Calculated properties

compound	symmetry	case	method	result
Yb6Cu22Zn	Fm-3m	-	DFT-r2SCAN	energy above competing phases 23 meV/atom; states at Fermi level 0.55 per eV per atom
KCoO2	R-3m	-	r²SCAN+U+rVV10	net moment 0.00 μB/atom
ordered W0.5Mo0.5O3	P-43m	-	DFT-HSE06	calculated band gap 2.64 eV
Pt2Nb4N3	P6_3/mmc	(0001) surface	DFT-r2SCAN	work function 4.27 eV